Calculated properties

Task: estimate the r2SCAN+SOC result for VPbO2H (P4/mmm) (keeping the BaVO2H lattice).
Answer: net spin moment 0.39 μ_B/atom

Q: What does DFT (LDA) give for K2CsI3 (P-3m1)?
A: The calculated E_g^dir is 3.470 eV.

Task: estimate the DFT (r2SCAN) result for B1 AgCl (uniaxial strain ε = +0.8% along [111]).
Answer: softest optical mode frequency at q = 0 (negative if unstable) 114.0 cm⁻¹, average high-frequency dielectric constant 4.521, polarization-averaged long-wavelength refractive index 2.126 and extraordinary minus ordinary refractive index 0.007
In the lab, unstrained AgCl (Fm-3m) shows a refractive index of 2.07 (printed as n_e). In the lab, unstrained AgCl (NaCl type, Fm-3m) shows an electronic permittivity of 4 (infrared reflectivity oscillator fit).

Task: estimate the DFT-PBEsol result for NdCsS2 (R-3m).
Answer: maximum local spin moment 2.910 μ_B